First-principles data

Formula  Symmetry  Case  Theory  Remark  Result
ordered Zr0.25Ti0.75Zn2  P3m1, no. 156  -  PBEsol  -  mean density of states in a window of roughly ±0.4 eV centred on EF 0.716 states/eV per atom; spin polarization around the Fermi energy -12.30 %; maximum site-projected spin moment 1.094 μB
Cu3SbS4  Pmn21, no. 31  Ge_Cu center (site 2 of 2), 1 out of 12  PBEsol  -  mean density of states in a window of roughly ±0.4 eV centred on EF 0.462 states/eV per atom
PtPd9Zn2  P4/mmm, no. 123  V_Pd^{0} center (site 3 of 4), 48-atom simulation cell  HSE06  -  mean density of states in a window of roughly ±0.4 eV centred on EF 0.751 states/eV per atom
Ba4BiP  P4/mmm, no. 123  -  HISS  -  mean density of states in a window of roughly ±0.4 eV centred on EF 0.476 states/eV per atom
ScZn2Ga2  I4/mmm, no. 139  -  GAM  -  mean density of states in a window of roughly ±0.4 eV centred on EF 0.286 states/eV per atom
Ba5Ge2Bi  I4/mcm, no. 140  -  HSE03  -  mean density of states in a window of roughly ±0.4 eV centred on EF 0.392 states/eV per atom
Zr2PdAl3  R-3m, no. 166  Y_Zr center, 1 out of 8  r²SCAN+SOC  -  mean density of states in a window of roughly ±0.4 eV centred on EF 0.785 states/eV per atom
Ru3Ir  P63/mmc  Fe substituting for Ru, 1 in 18  r2SCAN  -  mean density of states in a window of roughly ±0.4 eV centred on EF 0.826 states/eV per atom; spin polarization around the Fermi energy 2.19 %; net spin magnetic moment per cell 2.631 μB; maximum site-projected spin moment 3.021 μB
Ta4Co7Ag  R-3m, no. 166  V_Ta^{0} center (next to 3 Ag, 9 Co and 4 Ta), 36-atom simulation cell  BEEF-vdW  -  mean density of states in a window of roughly ±0.4 eV centred on EF 1.421 states/eV per atom; spin polarization around the Fermi energy -18.35 %; net spin magnetic moment per cell 12.01 μB; maximum site-projected spin moment 0.925 μB
Nb3B4  C2/m, no. 12  Al_B center (3-fold site), 1 out of 20  r2SCAN  -  mean density of states in a window of roughly ±0.4 eV centred on EF 0.290 states/eV per atom
Pd13Tl9  P-3m1  neutral Pd vacancy (site 1 of 4), 44-atom cell  r2SCAN  -  mean density of states in a window of roughly ±0.4 eV centred on EF 0.358 states/eV per atom
Fe6CSi2  P-62m, no. 189  In_Si center, 1 out of 6  HSE12s  doubtful: the cells may differ in a second way, such as a distortion that only some of them made, so their differences needn't come from the stated change  mean density of states in a window of roughly ±0.4 eV centred on EF 0.293 states/eV per atom; spin polarization around the Fermi energy -16.34 %
ordered Hf1.5Zr0.5CS  P3m1, no. 156  Sn_Zr center, 1 out of 4  v2-sregTM  -  mean density of states in a window of roughly ±0.4 eV centred on EF 0.241 states/eV per atom
ZrTiSn  P31m  -  AM05  -  mean density of states in a window of roughly ±0.4 eV centred on EF 0.811 states/eV per atom
Al4B4N7P  Pm, no. 6  Si_B center (site 3 of 4), 25% Si substitution  revTPSS  -  mean density of states in a window of roughly ±0.4 eV centred on EF 0.083 states/eV per atom
Ca2Ir4InGe3  C222, no. 21  Co_Ir center (site 1 of 3), 1 out of 12  r2SCAN  -  mean density of states in a window of roughly ±0.4 eV centred on EF 0.417 states/eV per atom